DFT results

Within PET-MAD-S 1.6 (machine-learned potential), Sn3Ge5 in P-4m2 (-1.5% biaxial strain in the (110) plane) is found to have a cell volume per atom of 27.1 Å³/atom.
Within optB88-vdW, Al4CN2O in I-42m (at 3 GPa) is found to have a cell volume per atom of 11.0 Å³/atom.